{"formula": "monoclinic K3Yb(SO4)3", "sg": "Cc, No. 9", "xc": "r2SCAN shifted to the HSE06 gap", "long-wavelength refractive index": 1.52, "optical dielectric constant": 2.30, "index of refraction at 589 nm": 1.53, "long-wavelength Δn": 0.023, "589 nm birefringence": 0.026, "νd": 71}
{"formula": "monoclinic C12H12N2O2", "sg": "C2/c, No. 15", "xc": "HSE", "computed smallest direct gap [eV]": 3.68, "computed band gap in the presence of spin-orbit coupling [eV]": 3.62}